Task: estimate the r2SCAN result for Sn4AsI3Br2 in C2/m.
Answer: V/N 36.6 Å3/atom